compound	space group	theory	result
Pb₄GeS₅	I4	r2SCAN+rVV10	NN Ge–S separation 2.38 Å; NN Pb–S separation 2.91 Å
Ti5AgGa3	P63/mcm	r²SCAN	NN Ti–Ga separation 2.58 Å; first-neighbor distance r(Ag–Ag) 2.71 Å; first-neighbor distance r(Ti–Ti) 2.71 Å
MgPd₆As₂	C2/m	r²SCAN	NN Pd–As separation 2.44 Å; NN Mg–Pd separation 2.64 Å
NaTl₂	I4/mmm	r²SCAN	first-neighbor distance r(Tl–Tl) 3.32 Å; NN Na–Tl separation 3.34 Å
TiTaZn₂	P4/mmm	r²SCAN	NN Ti–Zn separation 2.77 Å; NN Ta–Zn separation 2.81 Å
LaNiPdAs₂	P4/nmm	r²SCAN	NN Ni–As separation 2.37 Å; NN Pd–As separation 2.59 Å; NN La–As separation 3.20 Å
GaSiS3	P-31m	r2SCAN+rVV10	NN Si–S separation 2.13 Å; NN Ga–S separation 2.51 Å
CaIrZn	Imma	r²SCAN	first-neighbor distance r(Zn–Zn) 2.62 Å; NN Ir–Zn separation 2.64 Å; NN Ca–Ir separation 3.01 Å
Ca₂PtIn	P4/mmm	r²SCAN	NN Ca–Pt separation 3.01 Å; NN Ca–In separation 3.36 Å
Bi2CoGaO6	Cm	r2SCAN+U	NN Co–O separation 1.74 Å; NN Ga–O separation 1.82 Å; NN Bi–O separation 2.21 Å
CsSr₂Nb₃O₁₀	P4/mmm	r²SCAN	NN Nb–O separation 1.76 Å; NN Sr–O separation 2.62 Å; NN Cs–O separation 3.21 Å
RbPbCo2Br8	R-3	r2SCAN+U+rVV10	NN Co–Br separation 2.35 Å; NN Pb–Br separation 2.93 Å; NN Rb–Br separation 3.74 Å